Computed values

| Compound | Space group | System | Theory | Remark | Result |
|---|---|---|---|---|---|
| Ni6PdPt | No. 123 | +1.12% shear strain between [001] and [110] | EAM (force field) | - | ΔE vs. the undeformed cell 0.455 meV per atom; shear stress τ 1.111 GPa |
| NiPd4Pt3Si8 | No. 6 | -3% uniaxial strain along [100] | MACE-MPA-0 (machine-learned potential) | - | ΔE vs. the undeformed cell 8.233 meV per atom; σ (uniaxial, tension positive) -6.186 GPa |
| CuLiSb6Zr4 | No. 121 | -3% uniaxial strain along [110] | PET-OMat-S (machine-learned potential) | - | ΔE vs. the undeformed cell 3.835 meV per atom; σ (uniaxial, tension positive) -1.798 GPa |
| HfO8Si2Ti | No. 119 | -2.4% biaxial strain in the (001) plane | PET-OMat-S (machine-learned potential) | - | ΔE vs. the undeformed cell 14.09 meV per atom; average in-plane stress (tensile positive) -9.405 GPa |
| Mg2SSe6Si | - | freestanding sheet, -0.75% biaxial strain in its plane | PET-OMat-S (machine-learned potential) | doubtful: the cells may differ in a second way, such as a distortion that only some of them made, so their differences needn't come from the stated change | ΔE vs. the undeformed cell 26.23 meV per atom; average in-plane stress σ_2D (+ tensile, − compressive) 1.981 N/m |
| 19H-CSi | - | +2.25% biaxial strain in the (11-20) plane | r2SCAN | doubtful | ΔE vs. the undeformed cell 18.09 meV per atom |
| rock salt HLi | - | -2% biaxial strain in the (111) plane | PBEsol | - | ΔE vs. the undeformed cell 2.759 meV per atom; average in-plane stress (tensile positive) -2.327 GPa |
| Hg5S7SeZn3 | No. 156 | -1.5% biaxial strain in the (11-20) plane, other dimensions held | PET-MAD-S 1.6 (machine-learned potential) | - | ΔE vs. the undeformed cell 4.849 meV per atom; average in-plane stress (tensile positive) -2.232 GPa |
| Ba2S6VZr | No. 164 | -1.5% biaxial strain in the (11-20) plane | CHGNet 0.3.0 (machine-learned potential) | - | ΔE vs. the undeformed cell 1.693 meV per atom; average in-plane stress (tensile positive) -0.702 GPa |
| C2NbTa | No. 8 | -0.5% uniaxial strain along [001] | PET-OMat-S (machine-learned potential) | - | ΔE vs. the undeformed cell 0.311 meV per atom; σ (uniaxial, tension positive) -1.839 GPa |
| orthorhombic Ni2Si | - | +3% uniaxial strain along [100], other dimensions held | PET-OMat-S (machine-learned potential) | - | ΔE vs. the undeformed cell 5.964 meV per atom; σ (uniaxial, tension positive) 5.522 GPa |
| Al4CuIr2Ni | No. 65 | +1.2% uniaxial strain along [010] | PET-OMat-S (machine-learned potential) | - | ΔE vs. the undeformed cell 0.507 meV per atom; σ (uniaxial, tension positive) 1.028 GPa |
| rhombohedral GeSe | R3m | +1% biaxial strain in the (0001) plane | PET-MAD-S 1.6 (machine-learned potential) | doubtful: it relaxed to a cell whose proportions differ from the given one's by over 8% | ΔE vs. the undeformed cell 1.135 meV per atom; average in-plane stress (tensile positive) 0.688 GPa |
| O6PbSn2Sr | No. 121 | +2% uniaxial strain along [001], other dimensions held | MACE-MPA-0 (machine-learned potential) | - | ΔE vs. the undeformed cell 4.085 meV per atom; σ (uniaxial, tension positive) 4.576 GPa |
| B1 HfN | - | +1.5% biaxial strain in the (001) plane | r2SCAN | doubtful | ΔE vs. the undeformed cell 10.40 meV per atom |
| Co5Pd3 | No. 187 | +1% uniaxial strain along [0001] | MEAM (force field) | - | ΔE vs. the undeformed cell 0.977 meV per atom; σ (uniaxial, tension positive) 2.474 GPa |
| TiRu3O8 | Immm | +1.6% biaxial strain in the (001) plane, other dimensions held | GFN1-xTB (tight binding) | - | ΔE vs. the undeformed cell 6.843 meV per atom; average in-plane stress (tensile positive) 6.139 GPa |
| Bi2GeTe4 | - | freestanding sheet, +0.5% biaxial strain in its plane | PET-OMAD-S (machine-learned potential) | - | ΔE vs. the undeformed cell 0.256 meV per atom; average in-plane stress σ_2D (+ tensile, − compressive) 0.346 N/m |
| Co3FeMnNi3 | No. 99 | +2% uniaxial strain along [110] | PET-OMat-S (machine-learned potential) | - | ΔE vs. the undeformed cell 2.762 meV per atom; σ (uniaxial, tension positive) 3.809 GPa |
| A15 Cr3Si | - | +2% biaxial strain in the (110) plane | PET-OMat-S (machine-learned potential) | - | ΔE vs. the undeformed cell 12.55 meV per atom; average in-plane stress (tensile positive) 8.487 GPa |
| rock salt PbTe | - | +2.4% uniaxial strain along [001] | PBEsol | - | ΔE vs. the undeformed cell 6.630 meV per atom; σ (uniaxial, tension positive) 2.605 GPa |
| BrClN2Th2 | No. 11 | -1.5% biaxial strain in the (001) plane | MACE-MPA-0 (machine-learned potential) | - | ΔE vs. the undeformed cell 4.147 meV per atom; average in-plane stress (tensile positive) -2.156 GPa |
| Ge2InSbTe5 | No. 8 | +4.5% biaxial strain in the (100) plane, other dimensions held | SevenNet-0 (machine-learned potential) | - | ΔE vs. the undeformed cell 22.80 meV per atom; average in-plane stress (tensile positive) 2.197 GPa |
| Al7Cu2Ru5 | No. 123 | +1.6% biaxial strain in the (001) plane | PET-OMat-S (machine-learned potential) | - | ΔE vs. the undeformed cell 6.234 meV per atom; average in-plane stress (tensile positive) 4.609 GPa |